First-principles data

When Pd9Bi2Sb (P4/mmm) is calculated with r²SCAN, the resistivity times mean free path along worst axis is 12.9 ×10⁻¹⁶ Ω m².
When CaAl (Pbcm) is calculated with r²SCAN, the resistivity times mean free path along worst axis is 36.2 ×10⁻¹⁶ Ω m².
When WMo5 (C2/m) is calculated with r²SCAN, the resistivity times mean free path along worst axis is 7.12 ×10⁻¹⁶ Ω m².
We ran r²SCAN on Ta2NbFe3 (P4/mmm) and found that its resistivity times mean free path along worst axis is 10.8 ×10⁻¹⁶ Ω m² and its spin polarisation of current is 49 %.